formula & case & theory & remark & solute-induced increase in specific grain boundary resistance [fΩ m²] & resistance-area product [fΩ m²] & mean electron reflection probability [%] & Landauer–Büttiker conductance per unit area [×10¹⁵ S/m²] \\
\hline
Si at the Σ5 (001) twist grain boundary in bcc W & substituting for W, 1.0 solute atoms per nm² & r2SCAN + Landauer transport & this method missed its lab check on pure metals' clean boundaries; may not be converged & -0.21 & 1.81 & 61.5 & 0.3404 \\